crystal  symmetry  case  functional  remark  formation energy [eV]
V2CSi  P63/mmc  neutral Si-site vacancy, 32-atom cell, from the pure elements  HSE06  doubtful: it includes the strain energy of another functional's geometry  2.11
Ga6PSb5  P3m1  neutral Ga-site vacancy (site 4 of 6), 36-atom cell, from the pure elements  vdW-DF2  doubtful: it includes the strain energy of another functional's geometry  0.40
Sc2InN3  Pmmm  neutral N interstitial, 24-atom cell, from the pure elements  SOGGA11  -  4.21
Mg2WRh3  P4/mmm  neutral Mg vacancy, 24-atom cell, from the pure elements  optB86b-vdW  doubtful: it includes the strain energy of another functional's geometry  2.70
Pt2SSe  P-4m2  neutral Pt-site vacancy, 32-atom cell, from the pure elements  LAK  doubtful: it includes the strain energy of another functional's geometry  2.12
CdSn2I6  C2/m  neutral I vacancy (next to 2 Cd and 1 Sn), 27-atom cell, from the pure elements  PET-OMAD-S (machine-learned potential)  doubtful: it includes the strain energy of another functional's geometry  2.19
Zr2ZnN  P63/mmc  neutral Zn-site vacancy, 32-atom cell, from the pure elements  r2SCAN+SOC  doubtful: it includes the strain energy of another functional's geometry  2.19
La3CuAl3Si2  P31m  neutral Cu interstitial, 27-atom cell, from the pure elements  r2SCAN  -  1.48
TiW7  Im-3m  neutral W-site vacancy (next to 8 W), 32-atom cell, W-rich  MACE-MPA-0 (machine-learned potential)  -  4.09
Sc5CuS8  F-43m  neutral Cu-on-S antisite (next to 1 Cu and 3 Sc), 28-atom cell, from the pure elements  SevenNet-0 (machine-learned potential)  -  3.57
Sc10Ge3As3  P-62m  neutral Sc vacancy (next to 3 As, 2 Ge and 10 Sc), 32-atom cell, from the pure elements  PBEsol  -  2.68
ZrBr2I2  P-1  neutral Br-site vacancy, 30-atom cell, from the pure elements  PET-OMat-S (machine-learned potential)  doubtful: it includes the strain energy of another functional's geometry  2.28
SrMgGaGe2  I-4m2  neutral Mg on the Ga site, 25-atom cell, from the pure elements  r2SCAN+rVV10  -  -0.21
Zr5P2S4  R-3m  neutral Zr-site vacancy (site 2 of 3), 33-atom cell, from the pure elements  r2SCAN+D3(BJ)  -  2.40
YRh2Sn  P63/mmc  neutral Y vacancy, 32-atom cell, from the pure elements  r2SCAN+SOC  doubtful: it includes the strain energy of another functional's geometry  4.60
Al4N2PAs  P3m1  neutral Li interstitial, 32-atom cell, from the pure elements  r2SCAN  -  0.78